Simulation summary

Cs2VI3F [Immm], +1% uniaxial strain parallel to [010] / GGA-PBEsol / total magnetic moment per atom: 0.43 μB/atom
CrRu2Pb [R-3m], in the CrRu2Sn lattice / r²SCAN / total magnetic moment per atom: 0.00 μB/atom
Ir2MnAl [P4/mmm] / WC / total magnetic moment per atom: 1.05 μB/atom
Cs2PuBrCl5 [Cm] / HSE06+SOC / total magnetic moment per atom: 0.40 μB/atom
FePdPt2 [P4/mmm], +1.5% [110] uniaxial strain, lateral dimensions fixed / LDA+SOC / total magnetic moment per atom: 1.02 μB/atom
FeRh2In [P4/mmm] / vdW-DF2 / total magnetic moment per atom: 1.06 μB/atom
BaIr [R-3m] / GGA-PBEsol (remark: doubtful) / total magnetic moment per atom: 0.19 μB/atom
TiCo2In [Fm-3m] / PBEsol+SOC / total magnetic moment per atom: 0.26 μB/atom
NbAg2Cu [P4/mmm] / HSE / total magnetic moment per atom: 0.82 μB/atom
LiRuF6 [P312], -1.2% biaxial strain in the (0001) plane / r2SCAN-L / total magnetic moment per atom: 0.38 μB/atom
Fe2Pt3Mn [C2/m] / r²SCAN (remark: not the ground state) / total magnetic moment per atom: 1.93 μB/atom
Heusler MnFe2Ga / PBEsol+SOC (remark: not the ground state) / total magnetic moment per atom: 1.40 μB/atom
VWS2Te2 [P3m1] / r2SCAN+rVV10+SOC / total magnetic moment per atom: 0.17 μB/atom
Co6N [P-31m] / PBEsol+SOC / total magnetic moment per atom: 1.26 μB/atom
Mn3GaN [Pm-3m] / HSE / total magnetic moment per atom: 2.50 μB/atom
spinel MgV2O4 [Fd-3m], +1.6% uniaxial strain along [001] / r2SCAN+rVV10 (remark: not the ground state) / total magnetic moment per atom: 0.57 μB/atom
FeIr3 [P4/mmm], (110) biaxial strain, ε = +2.4% / DFT-LDA / total magnetic moment per atom: 0.00 μB/atom
Sr3Mg2CoO6 [C2] / SCAN+rVV10 / total magnetic moment per atom: 0.25 μB/atom
Ba2CuAuO4 [P4/mmm] / HSE / total magnetic moment per atom: 0.00 μB/atom
HfCo2Al [I4/mmm] / vdW-DF / total magnetic moment per atom: 0.24 μB/atom; vs measured: HfCo2Al (Fm-3m): saturation moment per atom = 0.203 μB (at 4.2 or 5 K)
BaRhAsO6 [P312] / r2SCAN+rVV10 / total magnetic moment per atom: 0.22 μB/atom
Co2Fe3 [C2/m] / r²SCAN / total magnetic moment per atom: 2.40 μB/atom
Ti2CoSi [F-43m], on the lattice of Ti2CoGa / WC / total magnetic moment per atom: 0.74 μB/atom
K2SrNi2S4 [C2/m] / BEEF-vdW / total magnetic moment per atom: 0.30 μB/atom